Computed values

ordered PbSe₀.₃₇₅S₀.₁₂₅Te₀.₅ [No. 139] was studied in PBEsol, where its GH equals 27.72 GPa, its Young's modulus E in the Hill approximation equals 69.94 GPa, its Γ-point frequency of the computational cell's topmost phonon branch equals 141.9 cm^-1, its VRH Poisson's ratio equals 0.261, its polycrystalline longitudinal sound velocity equals 3.229 km s⁻¹ and its polycrystalline transverse sound velocity equals 1.835 km s⁻¹. Within PET-OMat-S (machine-learned potential), Fe₃Au₅ [No. 10] is found to have a GH of 25.50 GPa, a Young's modulus E in the Hill approximation of 71.82 GPa and a Γ-point frequency of the computational cell's topmost phonon branch of 192.2 cm^-1. Within PBE, LiCuHgI₄ [No. 16] is found to have a GH of 6.47 GPa, a Young's modulus E in the Hill approximation of 16.70 GPa, a Γ-point frequency of the computational cell's topmost phonon branch of 284.6 cm^-1, a mixing enthalpy with respect to P4̄2m Cu₂HgI₄ and P4̄2m Li₂HgI₄ of 1.890 meV per atom, a VRH Poisson's ratio of 0.291 and a polycrystalline longitudinal sound velocity of 2.089 km s⁻¹. Within PBE, NaCl-type strontium monoselenide is found to have a GH of 27.12 GPa, a Young's modulus E in the Hill approximation of 66.80 GPa, an elastic tensor component C11 of 93.62 GPa, an elastic tensor component C12 of 15.43 GPa, an elastic tensor component C44 of 21.15 GPa and a VRH Poisson's ratio of 0.232. Mg2InAl3O8 [Cm] was studied in MACE-MPA-0 (machine-learned potential), where its GH equals 70.88 GPa, its Young's modulus E in the Hill approximation equals 186.4 GPa, its VRH Poisson's ratio equals 0.315, its polycrystalline longitudinal sound velocity equals 7.985 km s⁻¹, its polycrystalline transverse sound velocity equals 4.153 km s⁻¹ and its Debye temperature derived from elastic moduli equals 627.0 K. Within PET-MAD-S 1.6 (machine-learned potential), Sc2VN3 [P-3m1] is found to have a GH of 168.8 GPa, a Young's modulus E in the Hill approximation of 411.6 GPa, an elastic tensor component C11 of 466.4 GPa, an elastic tensor component C12 of 145.9 GPa, an elastic tensor component C13 of 127.9 GPa and an elastic tensor component C33 of 460.8 GPa. KNa3Ga6 [I4mm] was studied in PET-MAD-S 1.6 (machine-learned potential), where its GH equals 14.87 GPa, its Young's modulus E in the Hill approximation equals 38.45 GPa, its Γ-point frequency of the computational cell's topmost phonon branch equals 304.4 cm^-1, its VRH Poisson's ratio equals 0.293, its polycrystalline longitudinal sound velocity equals 3.747 km s⁻¹ and its polycrystalline transverse sound velocity equals 2.029 km s⁻¹. Ir4Ni3PdGe3Si5 [Pm] was studied in PET-OMat-S (machine-learned potential), where its GH equals 67.60 GPa, its Young's modulus E in the Hill approximation equals 178.8 GPa, its Γ-point frequency of the computational cell's topmost phonon branch equals 419.5 cm^-1 and its mixing enthalpy with respect to Pm Ir₄Ni₄Ge₃Si₅ and Pm Ir₄Pd₄Ge₃Si₅ equals 6.596 meV per atom.